Crystal; Symmetry; System; Theory; Remark; Result
trigonal Sc3Pt2 (10-10) surface; P-3m1, #164; 15.7 Å slab; DFT (PBEsol); -; surface energy σ 1.84 J/m²
hexagonal CoAl3 (0001) surface; P6_3/mmc, #194; 3.7 Å slab; PET-OMat-S (machine-learned potential); -; surface energy σ 1.52 J/m²
rhombohedral In7AsSb6; R3m, #160; -; v2-sregTM; -; average DOS within approximately ±0.4 eV of the Fermi level 0.066 states/eV per atom
orthorhombic Zr2PtSi2Ge; Pmn2_1, #31; -; DFT (PBEsol); -; θD from elastic constants 370.1 K
Sc5HfN4; -; (100) film, slab thickness of about 13 Å, indexed in the ordered cell, Sc atoms nearest the surface replaced with Bi; DFT (PBEsol); -; computed E_gap 0.00 eV
triclinic Mo2CoAl9; P1, #1; neutral cobalt antisite on the aluminum site (site 1 of 5), 36 atoms/cell; DFT (PBEsol); -; "average DOS within approximately ±0.4 eV of the Fermi level 0.567 states/eV per atom; total spin moment ms of the cell 0.009 μB; maximum atom-resolved spin moment 0.017 μB"
tetragonal PdCuZnAl; P4mm, #99; neutral copper vacancy, 32 atoms/cell; DFT (PBEsol); -; average DOS within approximately ±0.4 eV of the Fermi level 0.285 states/eV per atom
Ti6AlAs2; P31m; neutral Ti vacancy (11-fold site), 27-atom cell; r2SCAN-L; doubtful: a label or description may not fit the structure that was computed; average DOS within approximately ±0.4 eV of the Fermi level 0.829 states/eV per atom
trigonal TiNbMo (11-20) surface; P3m1, #156; 8.9 Å slab; DFT (r2SCAN); -; "average nearest-neighbour interatomic distance 2.612 Å; separation of the film's two opposite outermost atomic planes 6.641 Å; min. internuclear distance 2.583 Å"
MgScHf; P4/nmm; (100) surface, 11.1 Å film; DFT (r2SCAN); -; "average nearest-neighbour interatomic distance 3.067 Å; separation of the film's two opposite outermost atomic planes 9.904 Å; min. internuclear distance 2.936 Å"
orthorhombic PbSn2CdTe4; Pmmm, #47; -; DFT (PBEsol); -; computed E_gap 0.00 eV
orthorhombic MoCS (010) surface; Cmc2_1, #36; 15.1 Å slab; DFT (PBEsol); -; work function Φ 4.89 eV